Calculated properties

rev-vdW-DF2 run on SiN(C(CH₃)(NCH(CH₃)₂))(CH(CH₃)₂)/Co(0001) adsorption system finished: smallest bond length between N of the adsorbate and Co of the surface = 2.06 Å, smallest bond length between Si of the adsorbate and Co of the surface = 2.16 Å, longest carbon-carbon bond length in the adsorbate = 1.53 Å, max. C-N bond length (adsorbate) = 1.49 Å, intramolecular N–Si bond length of the adsorbed species = 1.76 Å